Calculated properties

## monoclinic PbMn4O8 in C2/m, monoclinic
r²SCAN+U results
modulus of rigidity (G): 44 GPa
Young's modulus: 113 GPa

## hexagonal ScS (scandium monosulphide) in P6_3/mmc, hexagonal
r2SCAN results
modulus of rigidity (G): 65 GPa
Young's modulus: 163 GPa